Simulation summary

r²SCAN-D4//ωB97X-D3(BJ) predicts that the gas-phase dissociation nBuSH → CH2CH2SH + C2H5 (parent molecule: 1-butanethiol) (remark: not checked against measurements) has a BDE at 0 K of 3.26 eV.